Q: What does binary-encounter-Bethe (BEB) theory on G0W0 levels//ωB97X-D3(BJ) give for gaseous AlH3(PH3) (name: trihydrido(phosphine)aluminium) (remark: not checked against measurements)?
A: The k$_{ion}$ (Maxwellian electrons, k$_{BT}$ = 2 eV) is 3.2e-16 m³/s, the k$_{ion}$ (Maxwellian electrons, k$_{BT}$ = 3 eV) is 2.7e-15 m³/s, the k$_{ion}$ (Maxwellian electrons, k$_{BT}$ = 5 eV) is 1.7e-14 m³/s and the k$_{ion}$ (Maxwellian electrons, k$_{BT}$ = 10 eV) is 8e-14 m³/s.

Task: estimate the binary-encounter-Bethe (BEB) theory on G0W0 levels//ωB97X-D3(BJ) result for gaseous VCl3(NHMe) (name: trichloro(methylamido)vanadium) (remark: not checked against measurements).
Answer: k$_{ion}$ (Maxwellian electrons, k$_{BT}$ = 2 eV) 3.8e-16 m³/s, k$_{ion}$ (Maxwellian electrons, k$_{BT}$ = 3 eV) 3.6e-15 m³/s, k$_{ion}$ (Maxwellian electrons, k$_{BT}$ = 5 eV) 2.5e-14 m³/s and k$_{ion}$ (Maxwellian electrons, k$_{BT}$ = 10 eV) 1.3e-13 m³/s

Task: estimate the binary-encounter-Bethe (BEB) theory on G0W0 levels//ωB97X-D3(BJ) result for gaseous GeH2(PH3) (name: dihydrido(phosphine)germanium) (remark: not checked against measurements).
Answer: k$_{ion}$ (Maxwellian electrons, k$_{BT}$ = 2 eV) 7.8e-16 m³/s, k$_{ion}$ (Maxwellian electrons, k$_{BT}$ = 3 eV) 4.7e-15 m³/s, k$_{ion}$ (Maxwellian electrons, k$_{BT}$ = 5 eV) 2.3e-14 m³/s and k$_{ion}$ (Maxwellian electrons, k$_{BT}$ = 10 eV) 9.6e-14 m³/s

Task: estimate the binary-encounter-Bethe (BEB) theory on G0W0 levels//ωB97X-D3(BJ) result for gaseous NbOF3 (name: trifluorooxoniobium) (remark: not checked against measurements).
Answer: k$_{ion}$ (Maxwellian electrons, k$_{BT}$ = 2 eV) 3.5e-17 m³/s, k$_{ion}$ (Maxwellian electrons, k$_{BT}$ = 3 eV) 5.2e-16 m³/s, k$_{ion}$ (Maxwellian electrons, k$_{BT}$ = 5 eV) 5.4e-15 m³/s and k$_{ion}$ (Maxwellian electrons, k$_{BT}$ = 10 eV) 4e-14 m³/s

Q: What does binary-encounter-Bethe (BEB) theory on G0W0 levels//ωB97X-D3(BJ) give for gaseous Bi(OH) (name: hydroxobismuth) (remark: not checked against measurements)?
A: The k$_{ion}$ (Maxwellian electrons, k$_{BT}$ = 2 eV) is 6.5e-16 m³/s, the k$_{ion}$ (Maxwellian electrons, k$_{BT}$ = 3 eV) is 3.6e-15 m³/s, the k$_{ion}$ (Maxwellian electrons, k$_{BT}$ = 5 eV) is 1.7e-14 m³/s and the k$_{ion}$ (Maxwellian electrons, k$_{BT}$ = 10 eV) is 6.6e-14 m³/s.

Q: What does binary-encounter-Bethe (BEB) theory on Hartree-Fock orbitals with an ωB97M-V threshold give for gaseous MoO2 (name: molybdenum dioxide) (remark: not checked against measurements)?
A: The k$_{ion}$ (Maxwellian electrons, k$_{BT}$ = 2 eV) is 1.8e-16 m³/s, the k$_{ion}$ (Maxwellian electrons, k$_{BT}$ = 3 eV) is 1.4e-15 m³/s and the k$_{ion}$ (Maxwellian electrons, k$_{BT}$ = 5 eV) is 8.9e-15 m³/s.

Task: estimate the binary-encounter-Bethe (BEB) theory on Hartree-Fock orbitals with an ωB97M-V threshold result for gaseous YCl3(thf) (name: trichloro(tetrahydrofuran)yttrium) (remark: not checked against measurements).
Answer: k$_{ion}$ (Maxwellian electrons, k$_{BT}$ = 2 eV) 3.8e-16 m³/s, k$_{ion}$ (Maxwellian electrons, k$_{BT}$ = 3 eV) 3.8e-15 m³/s, k$_{ion}$ (Maxwellian electrons, k$_{BT}$ = 5 eV) 2.8e-14 m³/s and k$_{ion}$ (Maxwellian electrons, k$_{BT}$ = 10 eV) 1.6e-13 m³/s

Task: estimate the binary-encounter-Bethe (BEB) theory on G0W0 levels//ωB97X-D3(BJ) result for gaseous InMe(dmae) (name: (2-dimethylaminoethoxo)(methyl)indium) (remark: not checked against measurements).
Answer: k$_{ion}$ (Maxwellian electrons, k$_{BT}$ = 2 eV) 1.2e-15 m³/s, k$_{ion}$ (Maxwellian electrons, k$_{BT}$ = 3 eV) 6.7e-15 m³/s, k$_{ion}$ (Maxwellian electrons, k$_{BT}$ = 5 eV) 3.6e-14 m³/s and k$_{ion}$ (Maxwellian electrons, k$_{BT}$ = 10 eV) 1.7e-13 m³/s

Q: What does binary-encounter-Bethe (BEB) theory on G0W0 levels//ωB97X-D3(BJ) give for gaseous TeH(OMe) (name: hydrido(methoxo)tellurium) (remark: not checked against measurements)?
A: The k$_{ion}$ (Maxwellian electrons, k$_{BT}$ = 2 eV) is 5.7e-16 m³/s, the k$_{ion}$ (Maxwellian electrons, k$_{BT}$ = 3 eV) is 3.6e-15 m³/s, the k$_{ion}$ (Maxwellian electrons, k$_{BT}$ = 5 eV) is 1.9e-14 m³/s and the k$_{ion}$ (Maxwellian electrons, k$_{BT}$ = 10 eV) is 8.4e-14 m³/s.

Task: estimate the binary-encounter-Bethe (BEB) theory on G0W0 levels//ωB97X-D3(BJ) result for gaseous Al(nBu)Cl2 (name: butyldichloroaluminium) (remark: not checked against measurements).
Answer: k$_{ion}$ (Maxwellian electrons, k$_{BT}$ = 2 eV) 3.6e-16 m³/s, k$_{ion}$ (Maxwellian electrons, k$_{BT}$ = 3 eV) 3.6e-15 m³/s, k$_{ion}$ (Maxwellian electrons, k$_{BT}$ = 5 eV) 2.6e-14 m³/s and k$_{ion}$ (Maxwellian electrons, k$_{BT}$ = 10 eV) 1.5e-13 m³/s